Simulation summary

In3GaTe2Se2 (space group P3m1), -0.5% uniaxial strain along [1-100] / PBE+D3(BJ) / volume: 30.7 Å³/atom
Si$_{5}$C (space group #119), -1% uniaxial strain along [001] / Tersoff (force field) (remark: doubtful: it relaxed to a cell whose proportions differ from the given one's by over 8%) / volume: 16.1 Å³/atom
CoAg2Al3 (space group P3m1), spins alternating (10-10) planes / PBEsol / net moment: 0.00 μB/atom
AlScSi$_{2}$O$_{7}$ (space group #5), +1.5% biaxial strain in the (100) plane / SevenNet-l3i5 (machine-learned potential) / energy relative to the unstrained cell: 3.648 meV/atom / mean in-plane stress, positive in tension: 3.614 GPa